When AuMg₃Pt₂ (space group P4/mmm) (biaxially strained by -0.75% in the (110) plane) is calculated with r2SCAN, the volume is 16.0 Å³ per atom. When ordered Hf₀.₅Ti₁.₅Ga (space group P3̄m1) is calculated with PBEsol, the volume is 16.3 Å³ per atom. We ran HSE06 on In₂N₆Sc₃Y (space group P3m1) (biaxially strained by +3% in the (101̄0) plane) and found that its volume is 12.8 Å³ per atom. We ran rev-vdW-DF2 on InBNAs (space group Amm2) and found that its volume is 19.8 Å³ per atom.